| compound | space group | method | remark | energy of mixing from Al4N3P and Ga4N3P in the Pm structure [meV/atom] |
|---|---|---|---|---|
| Al$_3$GaN$_3$P | Pm, #6 | LDA | doubtful: it includes the strain energy of another functional's geometry | 2.050 |